Computed values

r²SCAN run on SrCaSn (P63/mmc, hexagonal) finished: ρλ product along the least favorable axis = 154 ×10⁻¹⁶ Ω m²
r²SCAN run on CaAl4O7 (C2/c) finished: bulk modulus divided by modulus of rigidity = 2.52, longitudinal sound velocity = 8.06 km s⁻¹, shear wave velocity = 4.10 km s⁻¹, average elastic wave velocity v_m = 4.60 km s⁻¹, θ_Debye = 591 K, theoretical minimum κ_L = 1.7 W/m·K